pyrolusite (manganese dioxide) by r2SCAN+U → shear modulus 118 GPa, Young's modulus 305 GPa
orange mercuric iodide [P42/nmc] by r2SCAN+rVV10 → shear modulus 6 GPa, Young's modulus 15 GPa [experimental value: HgI2 (tetragonal, P42/nmc): shear modulus = 5.85 GPa (293 K, Hill average of single-crystal elastic constants, ultrasonic pulse)]
Ca4F6O2 [P63/mmc] by r2SCAN+rVV10 → shear modulus 41 GPa, Young's modulus 107 GPa
CuHo2KO4 [P-3m1] by DFT (r2SCAN) → shear modulus 43 GPa, Young's modulus 114 GPa
K2O7V2Zn [P42/mnm] by r2SCAN+rVV10 → shear modulus 19 GPa, Young's modulus 49 GPa
BaMo6O12 [R-3] by DFT (r2SCAN) → shear modulus 69 GPa, Young's modulus 172 GPa
samarium nitride [P63mc] by DFT (r2SCAN) → shear modulus 39 GPa, Young's modulus 106 GPa
B4CaN2OSc4 [P3m1] by DFT (r2SCAN) → shear modulus 157 GPa, Young's modulus 367 GPa
F5LuZn [C2/c] by DFT (r2SCAN) → shear modulus 37 GPa, Young's modulus 100 GPa
InLaN2 [I-42d] by DFT (r2SCAN) → shear modulus 22 GPa, Young's modulus 61 GPa
double perovskite CoO6Sr2Te by r2SCAN+U → shear modulus 57 GPa, Young's modulus 151 GPa
beta-silver aluminate by DFT (r2SCAN) → shear modulus 32 GPa, Young's modulus 87 GPa